DFT results

InGaAlP3 (space group P3m1) by PBEsol+D3(BJ) → average electron effective mass 0.12 m_e
monoclinic Ga4AlP3As2 (space group Cm) by PET-OMAD-S (machine-learned potential) → volume 21.2 A^3/atom
tetragonal Sr2GaNbN4 (space group P4mm), at the lattice parameters of Sr2GaVN4 by PBE → calculated energy gap 0.28 eV
orthorhombic ZrHfTi2Si4 (space group Pmmm) by r2SCAN → volume 16.1 A^3/atom